Compound & Symmetry & Case & Method & Remark & Result & experiment \\
\hline
B1 CdSe & - & - & DFT-PBE & doubtful & density of states within about 0.4 eV of the Fermi level 0.174 states/eV per atom & - \\
1T-HfS$_{2}$ & P$\bar{3}$m1, no. 164 & freestanding sheet, layer count 1 & DFT-PBEsol & - & computed band gap 1.10 eV & bulk HfS2 (P-3m1): band gap = 1.9 eV \\
wurtzite GaSb & P63mc & (10-10) surface, 11.2 Å film & DFT-PBEsol & - & ionization energy 4.48 eV & GaSb (F-43m): ionisation energy = 4.91 eV \\
orthorhombic BiBaO$_{2}$Cl (100) & Cmcm, no. 63 & 5.8-Å-thick slab & MACE-MPA-0 (machine-learned potential) & - & surface energy 0.63 J/m2 & - \\
ScAgGe & P31m & Ga substituting for Ge (next to 6 Ag and 3 Sc), 1 in 18 & DFT-PBEsol & - & substitution energy 0.13 eV & - \\
rhombohedral SnPbSSe & R3m, no. 160 & - & rVV10 & doubtful: it includes the strain energy of another functional's geometry & energy of formation -0.55 eV/atom & - \\
rhombohedral Si$_{2}$CGe & R3m, no. 160 & - & DFT-PBEsol & doubtful & lattice constant a 3.380 Å; lattice constant c 17.96 Å & - \\
bronze-phase TiO$_{2}$ (100) & - & 5.8-Å-thick slab & DFT (r2SCAN) & - & surface energy 0.54 J/m2 & TiO2 (rutile, P42/mnm): mean surface energy = 2.2 J/m² (calorimetry) \\
hexagonal GeTe (10$\bar{1}$0) & P6$_{3}$/mmc, no. 194 & 18.4-Å-thick slab & DFT-PBEsol & - & work function 4.44 eV & GeTe (R3m): work function = 4.8 eV (2e+20 carriers per cm³, p-type, from Al-Al2O3-GeTe junction, tunnelling) \\
monoclinic ordered W$_{0.375}$Mo$_{0.625}$N & Cm, no. 8 & neutral N monovacancy (VN) (site 3 of 6), 32-atom host supercell, chemical potentials taken from the elemental phases & r2SCAN+SOC & doubtful: it includes the strain energy of another functional's geometry & defect formation energy 2.16 eV & - \\
SrInAl2Sb & P3m1 & (11-20) surface, 9.0 Å film & DFT (LDA) & - & work function 3.47 eV & - \\
monoclinic GeSi$_{2}$ & C2/m, no. 12 & - & HSE06@PBE & - & computed smallest direct gap 1.683 eV & - \\
tetragonal Nb$_{4}$N$_{5}$ (001) & I4/m, no. 87 & 4.3-Å-thick slab & PET-OMat-S (machine-learned potential) & - & surface energy 1.07 J/m2 & - \\
diamond-cubic Ge & Fd-3m & - & Tersoff (force field) & - & bulk modulus 76 GPa & bulk modulus = 77.2 GPa \\
monoclinic ordered Mg$_{0.5}$Zn$_{0.5}$Te$_{0.625}$Se$_{0.375}$ & Pm, no. 6 & - & DFT-PBE & - & mean distance from Se to its 4 nearest neighbours 2.570 Å; mean distance from Te to its 4 nearest neighbours 2.740 Å & - \\
monoclinic Sn$_{3}$Ni$_{3}$TiZrHf & Cm, no. 8 & - & DFT-PBEsol & - & energy of formation -0.64 eV/atom & - \\
tetragonal NiCoFe (100) & I4mm, no. 107 & 5.0-Å-thick slab & DFT (LDA) & - & density of states within about 0.2 eV of the Fermi level 1.313 states/eV per atom; spin polarisation near the Fermi level -73.06 %; largest spin moment on one atom 2.892 μB & - \\
trigonal AlGaNP & P3m1, no. 156 & - & SevenNet-0 (machine-learned potential) & - & energy of formation -0.37 eV/atom & - \\
portlandite CaH$_{2}$O$_{2}$ & - & freestanding sheet, layer count 1 & PBE0@PBE & - & electron affinity 0.65 eV & - \\
trigonal GaAgSeTe (11$\bar{2}$0) & P3m1, no. 156 & 3.8-Å-thick slab & DFT-PBEsol & - & electron affinity 3.98 eV & - \\
monoclinic ordered HfS$_{0.5}$SeTe$_{0.5}$ & Pm, no. 6 & freestanding sheet, 3 ML & PBE+D3(BJ) & doubtful & work function 4.90 eV & - \\
half-Heusler PbAuY & - & neutral Y-on-Pb antisite (YPb), 24-atom host supercell, chemical potentials taken from the elemental phases & PET-MAD-S 1.6 (machine-learned potential) & - & defect formation energy 1.10 eV & - \\
monoclinic NiFeB$_{2}$ & P2$_{1}$/m, no. 11 & - & DFT-PBEsol & - & lattice constant a 3.928 Å; lattice constant b 3.014 Å; lattice constant c 5.230 Å; density 7.304 g/cm³; mean distance to the nearest neighbour 1.948 Å; β of the conventional cell 91.46 ° & - \\
orthorhombic VTi$_{4}$N$_{5}$ & Immm, no. 71 & - & PET-MAD-S 1.6 (machine-learned potential) & - & shear modulus (Hill average) 146.4 GPa; Young's modulus (Hill average) 371.0 GPa; Poisson's ratio (Hill average) 0.267; longitudinal speed of sound in a polycrystal 9.111 km/s; transverse speed of sound in a polycrystal 5.138 km/s; elastic Debye temperature 807.6 K & - \\
β-Sn$_{3}$N$_{4}$ (0001) & P6$_{3}$/m, no. 176 & 6.9-Å-thick slab & HSEsol & - & computed band gap 0.90 eV & bulk Sn3N4 (γ, spinel, Fd-3m): band gap = 1.55 eV \\
orthorhombic ordered Hf$_{0.25}$Ti$_{0.75}$O$_{2}$ & C222, no. 21 & - & DFT-PBEsol & - & energy of mixing from TiO2 and HfO2 in the I41/amd structure 15.00 meV/atom & - \\
monoclinic Rh$_{3}$LiNa$_{2}$O$_{6}$ (010) & C2/m, no. 12 & 14.1-Å-thick slab & DFT-PBE & - & work function 3.57 eV & - \\
trigonal AlBN$_{2}$ & P3m1, no. 156 & neutral Al monovacancy (VAl), 36-atom supercell at -1% equibiaxial strain parallel to (0001), pure elements as reservoirs & DFT (LDA) & doubtful: it includes the strain energy of another functional's geometry & defect formation energy 8.20 eV & - \\
MgCdTe2 & P3m1 & neutral Cd-on-Mg antisite, 36-atom cell, from the pure elements & WC & - & defect formation energy 1.05 eV & - \\
monoclinic ZrHf$_{2}$Se$_{6}$ & C2/m, no. 12 & - & PBE+D3(BJ) & - & lattice constant a 13.73 Å; lattice constant b 3.726 Å; lattice constant c 8.851 Å; density 7.012 g/cm³; mean distance to the nearest neighbour 2.667 Å; β of the conventional cell 105.3 ° & - \\
rhombohedral ordered Ge$_{0.25}$Si$_{0.75}$ & R$\bar{3}$m, no. 166 & neutral Si-on-Ge antisite (SiGe), supercell of 32 atoms & PBEsol+D3(BJ) & - & density of states within about 0.4 eV of the Fermi level 0.462 states/eV per atom & - \\
WZ AlAs (10$\bar{1}$0) & - & 10.5-Å-thick slab & PBE+D3(BJ) & doubtful: it includes the strain energy of another functional's geometry & surface energy 0.84 J/m2 & - \\